{"formula": "AlO adsorbed on the W(110) surface", "xc": "rev-vdW-DF2", "minimum adsorbate–surface Al–W distance [Å]": 2.66, "minimum adsorbate–surface O–W distance [Å]": 2.11, "intra-adsorbate Al–O bond length [Å]": 1.97}